[r2SCAN with spin–orbit coupling] orthorhombic barium ditelluride [Pnma] (remark: The undoped crystal's own electrons and holes change the coefficient by 10 μV/K or more up to 10¹⁸ per cm³ at 600 K and up to 10¹⁹ at 900 K, and the second set's often at heavier doping and lower temperature too. Those values, of which some even have their sign reversed, hang on the gap, and on giving electrons and holes the same relaxation time. r2SCAN usually makes a gap too narrow. HSE06 gives these bands a gap of 0.76 eV): thermoelectric power of the undoped crystal at 300 K = -226 μV K⁻¹, thermoelectric power of the undoped crystal at 600 K = -146 μV K⁻¹, thermoelectric power of the undoped crystal at 900 K = -122 μV K⁻¹
[HSE06 with spin–orbit coupling] Ag2CdO4 [I41/amd], electrons: thermopower at 300 K for a doping level of 1e+18 cm⁻³ = -652 μV K⁻¹, thermopower at 300 K for a doping level of 1e+19 cm⁻³ = -454 μV K⁻¹, thermopower at 300 K for a doping level of 1e+20 cm⁻³ = -255 μV K⁻¹, thermopower at 300 K for a doping level of 1e+21 cm⁻³ = -64 μV K⁻¹
[r2SCAN+U and HSE06] triclinic MnSc2VO6 [P1] (remark: signs depend on the cell's orientation): piezo constant e31 = 0.85 C m⁻², piezo constant e32 = 0.78 C m⁻², piezo constant e33 = 1.19 C m⁻², piezo constant e34 = 0.12 C m⁻², piezo constant e35 = 0.36 C m⁻², piezo constant e36 = -0.23 C m⁻²
[r²SCAN] tetragonal ScPd6Sb [P4/mmm]: high-energy cut-off of the phonon spectrum = 27 meV
[r2SCAN+rVV10] monoclinic Sr4TeSe3 [P2/c], at 600 K: median MFP of heat-carrying phonons = 18 nm, median phonon group velocity (heat-carrying modes) = 2.0 km/s, median τph (heat carriers) = 8.1 ps
[r2SCAN+rVV10] cubic Sc3SbTe3 [I4132], at 300 K: third- to second-order force ratio F3/F2 in percent at classical thermal displacements = 20, four-phonon share of heat-carrying phonon scattering in per cent = 6, percentage of κ_lat carried by phonon coherences = 10
[r²SCAN] monoclinic ZnTiAs2O6 [Cm]: maximum Pockels coefficient r_max = 7.62 pm/V, largest EO figure of merit n³r = 55.3 pm/V, maximum n³r/ε with ε along the applied field = 7.24 pm/V
[r2SCAN+U] orthorhombic CoSn2O5 [Cmcm]: mean phonon frequency ⟨ω⟩ for Co atoms = 208 cm-1, mean phonon frequency ⟨ω⟩ for Sn atoms = 212 cm-1, mean phonon frequency ⟨ω⟩ for O atoms = 447 cm-1